Compound; Space group; Method; Theoretical least direct gap [eV]
cyclodecasulfur (S); C2/c; HSE06; 3.16